First-principles data

* Au3Ge (space group Pmmn): r2SCAN (remark: doubtful: it relaxed to a cell whose proportions differ from the given one's by over 8%) average DOS within approximately ±0.2 eV of the Fermi level 0.230 states/eV per atom